Compound & Space group & Case & Theory & Remark & Result \\
\hline
NiAs-type molybdenum mononitride & P63/mmc, no. 194 & (0001)-plane biaxial strain: +1.5%, cell clamped out of plane & SCAN & - & mean density of states in a window of roughly ±0.2 eV centred on EF 0.476 states/eV per atom; average Fermi velocity 6.955 10⁵ m/s \\
AlGa3N3Sb & P3m1, no. 156 & - & rev-vdW-DF2 & - & calculated band gap Eg 0.00 eV \\
Pb3SSeTe & Imm2, no. 44 & - & DFT (PBE) & doubtful & directional harmonic mean hole mass ⟨1/mh*⟩⁻¹ 0.554 mₑ \\
Mn4NiCuO8 & F-43m, no. 216 & - & DFT (PBEsol) & - & E_f -1.49 eV atom⁻¹ \\
Zr5CrN6 & Pmmm & - & optB88-vdW & - & calculated band gap Eg 0.00 eV \\
Al2GaInN4 & Pm, no. 6 & - & DFT (PBE) & - & directional harmonic mean hole mass ⟨1/mh*⟩⁻¹ 0.559 mₑ \\
TaTiGe2 & Pmm2, no. 25 & - & DFT (PBEsol) & without LO-TO splitting & highest optical phonon frequency at Γ 320 cm⁻¹ \\
NbTiVO6 & Cm, no. 8 & (001)-plane biaxial strain: +3%, cell clamped out of plane & DFT (PBE) & - & total magnetic moment per atom 0.22 μ_B/atom \\